Calculated properties

When an O atom (bonded to 2 In, 1 Ga and 1 Zn; 2.69 Å from the defect) at an O vacancy holding one H (charge -1; as H on metal; the missing O was bonded to 1 In, 1 Ga and 1 Zn; nearest metals In at 1.6 Å, Zn at 1.9 Å, Ga at 2.1 Å, Ga at 3.1 Å and Ga at 3.3 Å) in amorphous oxide with a metal composition of In:Ga:Zn = 1:2:1 is calculated with r2SCAN (remark: such values missed their lab check; a learned potential made the glass; it may ionize in a larger cell; metals trap two of the electrons, and in HSE06 such forms are almost never as stable as charge +1; includes a lasting rearrangement of the glass), the ¹⁷O C_Q is 5.05 MHz and the EFG tensor asymmetry is 0.15.

When an O atom (bonded to 2 In and 2 Zn at 2.04 to 2.13 Å) in amorphous In-Zn oxide (In:Zn = 1:2) (defect-free, quenched sample 6) is calculated with LAK on r²SCAN geometries (remark: such values missed their lab check; a learned potential made the glass; the sign means little, as η is near 1), the ¹⁷O C_Q is -1.82 MHz.

When an O atom (bonded to 4 In; 2.39 Å from the defect) at an O vacancy with one H 3.2 Å away (charge -1; as H on metal; the missing O was bonded to 4 In; the metals nearest to the vacant site are In at 1.8 Å, In at 1.8 Å, In at 2.4 Å, In at 3.8 Å and In at 3.8 Å) in amorphous indium gallium oxide with an atomic In:Ga ratio of 3:1 is calculated with HSE06 on r²SCAN geometries (remark: such values missed their lab check; a learned potential made the glass; metals trap two of the electrons, and in HSE06 such forms are almost never as stable as charge +1), the ¹⁷O C_Q is -2.79 MHz.

When an O atom (bonded to 4 In at 2.07 to 2.33 Å) in amorphous oxide with a metal composition of In:Ga:Zn = 10:1:1 (defect-free, quenched sample 6) is calculated with LAK on r²SCAN geometries (remark: such values missed their lab check; a learned potential made the glass), the ¹⁷O C_Q is 1.42 MHz.

When an O atom (bonded to 2 In and 2 Zn; 3.25 Å from the defect) at interstitial H (charge +1; as a hydroxyl; nearest metals In at 2.5 Å, Ga at 2.6 Å, Zn at 2.6 Å, In at 2.6 Å and In at 2.7 Å) in amorphous oxide with a metal composition of In:Ga:Zn = 3:1:1 is calculated with r2SCAN (remark: such values missed their lab check; a learned potential made the glass), the ¹⁷O C_Q is 2.45 MHz and the EFG tensor asymmetry is 0.19.

We ran r2SCAN on an O atom (bonded to 2 Ga and 1 Zn; 3.05 Å from the defect) at interstitial H (charge -1; as a hydroxyl; nearest metals Zn at 2.2 Å, Zn at 2.4 Å, Zn at 2.5 Å, In at 3.0 Å and In at 3.1 Å) in amorphous oxide with a metal composition of In:Ga:Zn = 3:2:1 (remark: such values missed their lab check; a learned potential made the glass; the structure isn't a minimum in HSE06; it may ionize in a larger cell; metals trap two of the electrons, and in HSE06 such forms are almost never as stable as charge +1) and found that its ¹⁷O C_Q is 5.84 MHz and its EFG tensor asymmetry is 0.20.

We ran LAK on r²SCAN geometries on an O atom (bonded to 2 Ga and 1 Zn at 1.82 to 2.06 Å) in amorphous gallium zinc oxide with an atomic Ga:Zn ratio of 2:1 (defect-free, quenched sample 8) (remark: such values missed their lab check; a learned potential made the glass; the sign means little, as η is near 1) and found that its ¹⁷O C_Q is -5.00 MHz.

When an O atom (bonded to 1 In, 1 Ga and 1 Zn; 3.62 Å from the defect) at an O vacancy with one H 4.0 Å away (charge -1; as H on metal; the missing O was bonded to 1 In, 1 Ga and 1 Zn; the metals nearest to the vacant site are Ga at 1.4 Å, In at 1.7 Å, Zn at 2.2 Å, Zn at 3.3 Å and In at 3.5 Å) in amorphous InGaZnO4 is calculated with r2SCAN (remark: such values missed their lab check; a learned potential made the glass; metals trap two of the electrons, and in HSE06 such forms are almost never as stable as charge +1), the ¹⁷O C_Q is 4.54 MHz and the EFG tensor asymmetry is 0.55.